Formula	Case	Theory	Remark	Result
SiHCl3* → SiHCl2* + Cl* on tetragonal MoSi2(112), Si-terminated, 1.8 C6H6 nm⁻² precoverage	1.65 nm² of surface per periodic cell	r2SCAN+rVV10//rev-vdW-DF2	not checked against measurements; an adsorbed state may be short-lived	ΔE_rxn (species adsorbed separately) -1.00 eV
the reaction Ir(MeCp)(chd)* + H* → Ir(chd)* + MeCpH* on Ir(211)	MeCpH: 1-methylcyclopentadiene, chd: 1,3-cyclohexadiene	harmonic transition-state theory on r2SCAN+rVV10//rev-vdW-DF2	the same calculation in rev-vdW-DF2 missed its lab check on barriers; an adsorbate's ring lies on the surface, and has nearly left its metal; the saddle is only one stage's, and another may be higher; DFT didn't follow the whole path	log10 of the forward rate constant in site⁻¹ s⁻¹ at 200 °C and unit coverages -12.1; log10 of the forward rate constant in site⁻¹ s⁻¹ at 300 °C and unit coverages -7.7; log10 of the forward rate constant in site⁻¹ s⁻¹ at 400 °C and unit coverages -4.7